Calculated properties

- a-Nb2O5, one H2O molecule, at one cell's bottleneck, centred 2.38 Å from the nearest atom of the undisturbed glass, closest contact H to O 1.65 Å: rev-vdW-DF2 on r2SCAN+rVV10 geometries (remark: not checked against measurements; a learned potential made the glass; bonds of the glass change; for the intact gas, which may also react with the glass; a lower path may be missing) gas permeation barrier, taken as the maximum insertion energy along the easiest path through the glass with respect to the free gas -0.29 eV, energy barrier for diffusion along the easiest path through the glass (highest point minus lowest-energy site) 1.09 eV